Simulation summary

rev-vdW-DF2 predicts that Br_Si in ZrSi₂(021) (Si termination, depth 0.4 Å) (axes c < a < b) has a Br height above the topmost atoms of the clean surface of 0.18 Å, an off-center displacement of Br of 0.66 Å, a nearest-neighbor Br–Zr distance of 2.94 Å, a nearest-neighbor Br–Si distance of 3.17 Å, a QTAIM charge of Br of -0.63 e and a maximum displacement of the host atoms of 0.21 Å.

rev-vdW-DF2 predicts that one Br-for-Si substitution 2.5 Å deep in tetragonal MoSi₂(112) with Si termination has a Br height above the topmost atoms of the clean surface of -2.38 Å, an off-center displacement of Br of 0.10 Å, a nearest-neighbor Br–Mo distance of 2.57 Å, a nearest-neighbor Br–Si distance of 2.73 Å, a QTAIM charge of Br of -0.51 e and a maximum displacement of the host atoms of 0.46 Å.